{"formula": "bare Mo(110) versus methylated amorphous SiO2 (a model of SiOCH), with 2.8 Si-CH3 and 1.4 OH per nm²", "case": "initial uptake of bis(ethylcyclopentadienyl)ruthenium after the inhibitor butylphosphonic acid (100 Pa; a full layer wherever it stays), P_prec = 10 Pa", "xc": "transition-state theory on rev-vdW-DF2//r²SCAN+rVV10 (no better than guessing on published processes)", "remark": "this method missed its lab check on sticking probabilities; first steps on ideal surfaces, not a film's selectivity; one patch of a glass that a learned potential made; the slab may have a lower form; this approach missed its lab check on selectivity; uptake on Mo(110) may be too low", "log10 of the Mo(110)/SiOCH uptake rate ratio at 150 °C": -76.6, "log10 of the Mo(110)/SiOCH uptake rate ratio at 250 °C": -62.2}